Relaxed structures from a DFT study of MoHCp(CO)3 adsorbed on Mo(110) precovered with 9.1 CO per nm²

They can include metastable forms and reference structures, such as a clean host or a free molecule. Learned potentials proposed many of the starting structures, and made any amorphous part.

A slab (C24H6Mo101O19), relaxed in rev-vdW-DF2 with the first 50 atoms held:
150
Lattice="13.6343 0 0 -4.5448 12.8545 0 0 0 25" pbc="T T F"
Mo 0 0 6
Mo 2.727 0 6
Mo 5.454 0 6
Mo 8.181 0 6
Mo 10.907 0 6
Mo -0.909 2.571 6
Mo 1.818 2.571 6
Mo 4.545 2.571 6
Mo 7.272 2.571 6
Mo 9.998 2.571 6
Mo -1.818 5.142 6
Mo 0.909 5.142 6
Mo 3.636 5.142 6
Mo 6.363 5.142 6
Mo 9.089 5.142 6
Mo -2.727 7.713 6
Mo 0 7.713 6
Mo 2.727 7.713 6
Mo 5.454 7.713 6
Mo 8.181 7.713 6
Mo -3.636 10.284 6
Mo -0.909 10.284 6
Mo 1.818 10.284 6
Mo 4.545 10.284 6
Mo 7.272 10.284 6
Mo 0.909 1.286 8.226
Mo 3.636 1.286 8.226
Mo 6.363 1.286 8.226
Mo 9.089 1.286 8.226
Mo 11.816 1.286 8.226
Mo 0 3.856 8.226
Mo 2.727 3.856 8.226
Mo 5.454 3.856 8.226
Mo 8.181 3.856 8.226
Mo 10.907 3.856 8.226
Mo -0.909 6.427 8.226
Mo 1.818 6.427 8.226
Mo 4.545 6.427 8.226
Mo 7.272 6.427 8.226
Mo 9.999 6.427 8.226
Mo -1.818 8.998 8.226
Mo 0.909 8.998 8.226
Mo 3.636 8.998 8.226
Mo 6.363 8.998 8.226
Mo 9.089 8.998 8.226
Mo -2.727 11.569 8.226
Mo 0 11.569 8.226
Mo 2.727 11.569 8.226
Mo 5.454 11.569 8.226
Mo 8.181 11.569 8.226
Mo 2.749 0.033 10.433
Mo 10.893 0.007 10.445
Mo 1.787 2.577 10.444
Mo 7.298 2.576 10.437
Mo 10.01 2.572 10.441
Mo 3.614 5.147 10.448
Mo 6.333 5.116 10.41
Mo 0.006 7.696 10.437
Mo 8.189 7.764 10.421
Mo -3.622 10.307 10.415
Mo -0.907 10.284 10.441
Mo 1.817 10.28 10.414
Mo 0.929 12.841 10.397
Mo 3.646 12.85 10.42
Mo 4.532 2.553 10.453
Mo 12.707 2.575 10.47
Mo -1.813 5.134 10.461
Mo 0.889 5.139 10.464
Mo 9.107 5.143 10.473
Mo -2.713 7.714 10.476
Mo 2.737 7.714 10.466
Mo 5.455 7.713 10.502
Mo 4.547 10.266 10.479
Mo 7.264 10.305 10.453
Mo 9.076 12.847 10.475
Mo 7.266 6.33 12.541
Mo 3.656 1.235 12.587
Mo 6.335 1.208 12.607
Mo 5.485 3.843 12.591
Mo -1.784 9.028 12.574
Mo 9.082 9.016 12.575
Mo -0.025 11.533 12.624
Mo 8.159 11.521 12.583
Mo 0.927 1.262 12.676
Mo 9.061 1.264 12.653
Mo 11.809 1.258 12.703
Mo 0.02 3.848 12.705
Mo 8.163 3.753 12.676
Mo 2.768 3.853 12.673
Mo 1.835 6.431 12.699
Mo 4.515 6.44 12.738
Mo 9.997 6.473 12.684
Mo 0.885 8.991 12.659
Mo 3.539 9.055 12.684
Mo -2.771 11.492 12.697
Mo 2.704 11.573 12.669
Mo 5.426 11.554 12.686
Mo 10.85 3.845 12.776
Mo -0.929 6.435 12.774
Mo 6.373 8.934 12.796
C 7.877 7.798 14.084
C 6.682 5.154 14.166
C 1.954 0.601 14.315
C 3.745 3.289 14.349
C 9.803 4.712 14.32
C -1.722 7.513 14.332
O 9.194 7.839 14.329
C 4.864 8.217 14.286
C 12.616 0.496 14.399
C 0.858 3.172 14.437
O 6.767 3.89 14.426
C -3.447 10.696 14.43
C 6.201 10.958 14.445
C 11.614 3.075 14.514
C 2.504 5.918 14.533
H 4.897 5.909 14.505
C 9.468 0.912 14.623
C 6.122 1.045 14.638
C -0.307 5.629 14.551
C 1.135 8.563 14.646
C -0.288 11.231 14.629
C 3.051 11.373 14.677
O 3.864 8.846 14.765
Mo 6.317 6.995 15.09
O 2.315 0.5 15.428
O 9.482 4.933 15.436
O -1.981 7.888 15.415
O 12.853 0.201 15.506
O 4.062 3.11 15.463
O 9.898 10.399 15.524
O 1.066 3.015 15.575
O 6.476 10.79 15.572
O 11.781 2.936 15.659
O -0.21 5.481 15.702
O 2.646 5.776 15.683
O 9.599 0.819 15.77
O 6.033 1.005 15.788
O 1.179 8.437 15.793
O -0.391 11.101 15.772
O 3.142 11.319 15.826
H 8.717 6.627 16.892
H 7.568 9.063 16.929
C 7.654 6.825 16.993
C 7.046 8.113 17.006
H 6.756 4.767 17.103
C 6.62 5.847 17.095
C 5.634 7.933 17.126
H 4.887 8.724 17.15
C 5.373 6.535 17.192
H 4.393 6.071 17.26

A slab (C24H6Mo101O19), relaxed in rev-vdW-DF2 with the first 50 atoms held:
150
Lattice="13.6343 0 0 -4.5448 12.8545 0 0 0 25" pbc="T T F"
Mo 0 0 6
Mo 2.727 0 6
Mo 5.454 0 6
Mo 8.181 0 6
Mo 10.907 0 6
Mo -0.909 2.571 6
Mo 1.818 2.571 6
Mo 4.545 2.571 6
Mo 7.272 2.571 6
Mo 9.998 2.571 6
Mo -1.818 5.142 6
Mo 0.909 5.142 6
Mo 3.636 5.142 6
Mo 6.363 5.142 6
Mo 9.089 5.142 6
Mo -2.727 7.713 6
Mo 0 7.713 6
Mo 2.727 7.713 6
Mo 5.454 7.713 6
Mo 8.181 7.713 6
Mo -3.636 10.284 6
Mo -0.909 10.284 6
Mo 1.818 10.284 6
Mo 4.545 10.284 6
Mo 7.272 10.284 6
Mo 0.909 1.286 8.226
Mo 3.636 1.286 8.226
Mo 6.363 1.286 8.226
Mo 9.089 1.286 8.226
Mo 11.816 1.286 8.226
Mo 0 3.856 8.226
Mo 2.727 3.856 8.226
Mo 5.454 3.856 8.226
Mo 8.181 3.856 8.226
Mo 10.907 3.856 8.226
Mo -0.909 6.427 8.226
Mo 1.818 6.427 8.226
Mo 4.545 6.427 8.226
Mo 7.272 6.427 8.226
Mo 9.999 6.427 8.226
Mo -1.818 8.998 8.226
Mo 0.909 8.998 8.226
Mo 3.636 8.998 8.226
Mo 6.363 8.998 8.226
Mo 9.089 8.998 8.226
Mo -2.727 11.569 8.226
Mo 0 11.569 8.226
Mo 2.727 11.569 8.226
Mo 5.454 11.569 8.226
Mo 8.181 11.569 8.226
Mo 10.892 0.005 10.415
Mo 1.787 2.548 10.435
Mo 4.537 2.551 10.43
Mo 12.702 2.589 10.409
Mo 0.914 5.141 10.43
Mo 3.621 5.139 10.435
Mo 6.338 5.114 10.415
Mo 8.199 7.76 10.426
Mo -3.597 10.288 10.42
Mo 1.82 10.283 10.444
Mo -1.801 12.841 10.445
Mo 0.916 12.844 10.443
Mo 0.002 0.009 10.457
Mo 7.293 2.576 10.476
Mo 9.997 2.575 10.45
Mo -1.816 5.141 10.453
Mo 9.101 5.144 10.489
Mo -2.72 7.693 10.482
Mo 0.018 7.7 10.453
Mo 2.741 7.717 10.459
Mo 5.456 7.716 10.475
Mo -0.887 10.278 10.45
Mo 4.546 10.274 10.465
Mo 7.272 10.309 10.454
Mo 3.653 12.845 10.452
Mo 7.269 6.409 12.533
Mo 0.866 1.322 12.586
Mo 11.826 1.333 12.617
Mo 0.016 3.874 12.632
Mo 5.463 3.876 12.604
Mo 9.072 8.977 12.593
Mo 3.585 9.064 12.649
Mo 8.186 11.563 12.571
Mo 6.343 1.244 12.659
Mo 3.612 1.302 12.666
Mo 9.091 1.291 12.706
Mo 8.169 3.823 12.688
Mo 2.78 3.893 12.675
Mo 10.891 3.876 12.695
Mo -0.878 6.417 12.695
Mo 1.877 6.441 12.719
Mo 4.553 6.433 12.691
Mo 10.017 6.456 12.685
Mo -1.773 9.014 12.663
Mo 0.93 8.984 12.695
Mo -2.752 11.56 12.671
Mo 0.001 11.565 12.686
Mo 2.729 11.56 12.683
Mo 6.324 8.968 12.78
Mo 5.495 11.598 12.764
C 6.278 5.368 14.093
C 7.839 7.774 14.112
C 2.558 1.891 14.308
C 6.775 10.871 14.269
C -3.782 12.255 14.273
C 5.426 1.747 14.41
O 6.667 4.133 14.37
C 10.104 4.496 14.445
O 9.153 7.775 14.355
C 4.87 8.622 14.436
C -2.592 9.668 14.407
C -0.876 12.123 14.438
C 8.393 1.921 14.497
H 4.415 6.751 14.529
C -1.597 6.924 14.522
C 1.974 11.926 14.538
C 11.601 1.581 14.637
C -0.209 4.162 14.646
C 3.015 4.599 14.562
C 1.466 6.991 14.626
C 0.294 9.498 14.556
C 4.711 12.142 14.555
O 3.809 9.158 14.816
Mo 6.179 7.147 15.094
O 2.161 1.978 15.409
O 7.124 10.717 15.392
O -4.147 12.529 15.353
O 5.21 1.971 15.534
O -2.892 9.793 15.527
O 8.201 2.148 15.624
O 9.808 4.721 15.558
O -1.096 12.258 15.576
O 3.163 4.749 15.708
O -1.849 7.037 15.653
O 0.126 9.626 15.698
O 1.789 12.014 15.682
O 4.577 12.238 15.708
O 11.513 1.653 15.787
O -0.271 4.252 15.796
O 1.409 7.104 15.78
H 8.325 5.906 16.819
C 7.39 6.445 16.948
H 5.858 4.8 16.978
C 6.089 5.862 17.026
C 7.246 7.863 17.034
H 8.05 8.594 16.987
H 4.061 6.807 17.245
C 5.142 6.921 17.178
C 5.856 8.155 17.183
H 5.417 9.147 17.261

A slab (C24H6Mo101O19), relaxed in rev-vdW-DF2 with the first 50 atoms held:
150
Lattice="13.6343 0 0 -4.5448 12.8545 0 0 0 25" pbc="T T F"
Mo 0 0 6
Mo 2.727 0 6
Mo 5.454 0 6
Mo 8.181 0 6
Mo 10.907 0 6
Mo -0.909 2.571 6
Mo 1.818 2.571 6
Mo 4.545 2.571 6
Mo 7.272 2.571 6
Mo 9.998 2.571 6
Mo -1.818 5.142 6
Mo 0.909 5.142 6
Mo 3.636 5.142 6
Mo 6.363 5.142 6
Mo 9.089 5.142 6
Mo -2.727 7.713 6
Mo 0 7.713 6
Mo 2.727 7.713 6
Mo 5.454 7.713 6
Mo 8.181 7.713 6
Mo -3.636 10.284 6
Mo -0.909 10.284 6
Mo 1.818 10.284 6
Mo 4.545 10.284 6
Mo 7.272 10.284 6
Mo 0.909 1.286 8.226
Mo 3.636 1.286 8.226
Mo 6.363 1.286 8.226
Mo 9.089 1.286 8.226
Mo 11.816 1.286 8.226
Mo 0 3.856 8.226
Mo 2.727 3.856 8.226
Mo 5.454 3.856 8.226
Mo 8.181 3.856 8.226
Mo 10.907 3.856 8.226
Mo -0.909 6.427 8.226
Mo 1.818 6.427 8.226
Mo 4.545 6.427 8.226
Mo 7.272 6.427 8.226
Mo 9.999 6.427 8.226
Mo -1.818 8.998 8.226
Mo 0.909 8.998 8.226
Mo 3.636 8.998 8.226
Mo 6.363 8.998 8.226
Mo 9.089 8.998 8.226
Mo -2.727 11.569 8.226
Mo 0 11.569 8.226
Mo 2.727 11.569 8.226
Mo 5.454 11.569 8.226
Mo 8.181 11.569 8.226
Mo 5.497 0.01 10.382
Mo 10.911 0 10.445
Mo 1.785 2.571 10.445
Mo 7.304 2.587 10.431
Mo 10.016 2.574 10.432
Mo 3.608 5.146 10.447
Mo 6.325 5.113 10.406
Mo 0.003 7.706 10.445
Mo 8.185 7.756 10.412
Mo -0.898 10.283 10.432
Mo 1.826 10.278 10.415
Mo 7.251 10.296 10.436
Mo 3.656 12.851 10.407
Mo 2.737 -0.001 10.476
Mo 13.624 0.01 10.459
Mo 4.518 2.544 10.455
Mo 12.709 2.574 10.473
Mo -1.812 5.137 10.461
Mo 0.888 5.137 10.463
Mo 9.104 5.141 10.474
Mo -2.717 7.705 10.46
Mo 2.728 7.716 10.47
Mo 5.443 7.712 10.503
Mo -3.626 10.322 10.451
Mo 4.55 10.262 10.476
Mo 7.255 6.336 12.53
Mo 6.339 1.197 12.614
Mo 3.663 1.266 12.587
Mo 9.06 1.254 12.637
Mo 5.483 3.849 12.584
Mo -1.774 9.034 12.611
Mo 9.058 8.983 12.551
Mo 0.045 11.578 12.575
Mo 0.92 1.264 12.689
Mo 11.792 1.266 12.71
Mo 8.164 3.756 12.671
Mo 0.016 3.85 12.713
Mo 2.76 3.856 12.68
Mo 1.827 6.44 12.705
Mo 4.498 6.434 12.734
Mo 9.999 6.475 12.669
Mo 0.888 8.986 12.692
Mo 3.537 9.056 12.703
Mo -2.772 11.527 12.657
Mo 8.127 11.534 12.688
Mo 2.72 11.56 12.657
Mo 5.413 11.551 12.687
Mo 10.839 3.84 12.774
Mo -0.933 6.434 12.765
Mo 6.343 8.918 12.787
C -1.009 10.714 13.982
C 6.674 5.134 14.136
C 7.875 7.759 14.089
C 1.915 0.555 14.312
C 9.796 4.743 14.312
O 9.192 7.827 14.316
C 4.86 8.23 14.311
C 0.83 3.128 14.442
C 3.717 3.355 14.38
O 6.768 3.871 14.415
C -1.774 7.379 14.373
C 8.799 10.755 14.425
C 12.495 0.539 14.483
C 5.714 0.925 14.538
C 11.554 3.087 14.538
C -0.255 5.577 14.514
H 4.884 5.907 14.491
C 2.517 5.968 14.542
O -2.064 10.305 14.534
C 5.904 11.098 14.594
C 9.124 1.109 14.68
C 1.107 8.551 14.681
C 2.797 11.374 14.7
O 3.856 8.856 14.786
Mo 6.305 6.977 15.084
O 2.3 0.332 15.399
O 9.472 4.983 15.423
O 4.038 3.221 15.498
O -2.048 7.649 15.479
O 8.996 10.445 15.532
O 12.689 0.392 15.624
O 1.034 2.964 15.581
O 5.468 0.805 15.664
O 11.708 2.982 15.688
O -0.151 5.448 15.669
O 2.674 5.858 15.694
O 6.019 10.957 15.743
O 9.138 1.083 15.834
O 1.123 8.43 15.829
O 2.8 11.306 15.85
H 8.734 7.106 16.886
H 7.296 4.818 16.989
C 6.895 5.827 17.038
C 7.653 7.032 16.986
H 7.01 9.181 17.03
C 5.515 6.175 17.141
C 5.418 7.597 17.15
C 6.742 8.129 17.058
H 4.682 5.476 17.175
H 4.497 8.174 17.203

A slab (C24H6Mo101O19), relaxed in rev-vdW-DF2 with the first 50 atoms held:
150
Lattice="13.6343 0 0 -4.5448 12.8545 0 0 0 25" pbc="T T F"
Mo 0 0 6
Mo 2.727 0 6
Mo 5.454 0 6
Mo 8.181 0 6
Mo 10.907 0 6
Mo -0.909 2.571 6
Mo 1.818 2.571 6
Mo 4.545 2.571 6
Mo 7.272 2.571 6
Mo 9.998 2.571 6
Mo -1.818 5.142 6
Mo 0.909 5.142 6
Mo 3.636 5.142 6
Mo 6.363 5.142 6
Mo 9.089 5.142 6
Mo -2.727 7.713 6
Mo 0 7.713 6
Mo 2.727 7.713 6
Mo 5.454 7.713 6
Mo 8.181 7.713 6
Mo -3.636 10.284 6
Mo -0.909 10.284 6
Mo 1.818 10.284 6
Mo 4.545 10.284 6
Mo 7.272 10.284 6
Mo 0.909 1.286 8.226
Mo 3.636 1.286 8.226
Mo 6.363 1.286 8.226
Mo 9.089 1.286 8.226
Mo 11.816 1.286 8.226
Mo 0 3.856 8.226
Mo 2.727 3.856 8.226
Mo 5.454 3.856 8.226
Mo 8.181 3.856 8.226
Mo 10.907 3.856 8.226
Mo -0.909 6.427 8.226
Mo 1.818 6.427 8.226
Mo 4.545 6.427 8.226
Mo 7.272 6.427 8.226
Mo 9.999 6.427 8.226
Mo -1.818 8.998 8.226
Mo 0.909 8.998 8.226
Mo 3.636 8.998 8.226
Mo 6.363 8.998 8.226
Mo 9.089 8.998 8.226
Mo -2.727 11.569 8.226
Mo 0 11.569 8.226
Mo 2.727 11.569 8.226
Mo 5.454 11.569 8.226
Mo 8.181 11.569 8.226
Mo 2.75 0.026 10.43
Mo 10.899 0.012 10.439
Mo 7.302 2.581 10.446
Mo 0.914 5.122 10.444
Mo 3.615 5.149 10.449
Mo 6.331 5.113 10.405
Mo 8.186 7.761 10.425
Mo -3.604 10.297 10.426
Mo -0.891 10.297 10.416
Mo 1.816 10.273 10.426
Mo 7.273 10.297 10.446
Mo 0.941 12.847 10.411
Mo 3.656 12.85 10.43
Mo 1.781 2.576 10.453
Mo 4.526 2.553 10.459
Mo 10.021 2.565 10.454
Mo 12.722 2.571 10.468
Mo -1.8 5.148 10.479
Mo 9.101 5.148 10.469
Mo -0.009 7.696 10.461
Mo 2.727 7.719 10.457
Mo 5.447 7.716 10.499
Mo 10.886 7.71 10.452
Mo 4.548 10.262 10.459
Mo 9.071 12.848 10.477
Mo 7.252 6.35 12.527
Mo 3.643 1.238 12.585
Mo 6.332 1.179 12.633
Mo 5.464 3.853 12.585
Mo -0.925 6.445 12.599
Mo -1.824 8.97 12.639
Mo 9.063 9.007 12.594
Mo -0.04 11.512 12.634
Mo 2.73 11.538 12.648
Mo 8.155 11.495 12.587
Mo 0.943 1.248 12.697
Mo 9.061 1.245 12.689
Mo 8.153 3.77 12.663
Mo 2.767 3.863 12.683
Mo 10.855 3.903 12.719
Mo 1.815 6.432 12.681
Mo 4.499 6.449 12.716
Mo 9.989 6.462 12.679
Mo 0.866 8.99 12.689
Mo 3.555 9.05 12.688
Mo -2.758 11.487 12.688
Mo 5.443 11.534 12.663
Mo 11.809 1.255 12.779
Mo -0.007 3.875 12.777
Mo 6.364 8.946 12.798
C 6.624 5.168 14.123
C 7.9 7.751 14.094
C 1.943 0.598 14.348
C 9.849 4.596 14.333
O 9.222 7.77 14.33
C 4.905 8.33 14.334
C 12.765 0.386 14.368
C 5.424 0.984 14.446
C 3.702 3.513 14.431
O 6.734 3.905 14.401
C -0.941 4.76 14.378
C -3.445 10.605 14.382
C 8.246 1.496 14.535
C 10.983 1.994 14.501
C 0.844 3.128 14.488
H 4.74 6.092 14.548
C -1.591 8.179 14.493
C 2.165 5.927 14.618
C 1.259 8.605 14.65
C -0.414 11.093 14.601
C 5.905 11.199 14.611
C 2.764 11.479 14.706
O 3.888 8.931 14.79
Mo 6.292 7.003 15.086
O 9.497 4.851 15.429
O 12.979 0.055 15.473
O 2.263 0.449 15.465
O 4.036 3.442 15.548
O -1.146 5.066 15.492
O 9.904 10.318 15.484
O 5.169 0.92 15.579
O 10.838 2.191 15.643
O 1.027 2.973 15.63
O -1.604 7.897 15.62
O 8.024 1.625 15.669
O -0.552 10.946 15.74
O 6.099 11.071 15.749
O 2.238 5.777 15.768
O 1.342 8.535 15.8
O 2.762 11.456 15.857
H 8.716 6.831 16.881
H 6.997 4.744 16.995
C 6.729 5.797 17.037
C 7.635 6.897 16.981
C 6.872 8.102 17.048
H 7.271 9.114 17.015
C 5.406 6.32 17.148
C 5.492 7.744 17.149
H 4.49 5.735 17.191
H 4.652 8.433 17.205
